Calculated properties

A Sr–N defect pair (SrHf–NO) in ordered Hf₀.₅Zr₀.₅O₂ (Pc) (polar orthorhombic phase, Hf and Zr in alternate (001) planes, charge -1, on the O site with 2 Hf at 2.12 to 2.24 Å and 2 Zr at 2.15 to 2.26 Å, atom: Sr with 7 O at 2.30 to 2.87 Å and 1 N at 2.53 Å, part of the defect) was studied in HSE06 ΔSCF on r2SCAN geometries (remark: such values missed their lab check, which had only other elements), where its Sr 3d core-level binding energy shift relative to substitutional Sr on the Hf site in charge state -2 equals 0.62 eV.